Calculated properties

With PBE+D3(BJ), we obtain for Bi2Te3 in R-3m (-1.6% biaxial strain in the (0001) plane) a softest optical mode frequency at q = 0 (negative if unstable) of 42.15 cm^-1.
With DFT-HSE06, we obtain for an atomically thin sheet of ordered AlSe$_{0.5}$S$_{0.5}$ a calculated minimum direct band gap of 3.517 eV.
With DFT (LDA), we obtain for rhombohedral CNTaTi in R3m, #160 (under 2 GPa pressure) a calculated band-gap energy of 0.0 eV.
With DFT-PBEsol, we obtain for Si4C3Ge in Cm (-2% uniaxial strain along [001]) an a-axis length of 11.03 Å, a lattice parameter b of 3.192 Å, a length of lattice vector c of 5.681 Å, a mass density of 3.722 g/cm3, an avg. NN distance r$_{NN}$ of 1.944 Å and a shortest Si–neighbor distance in the first coordination shell of 1.860 Å.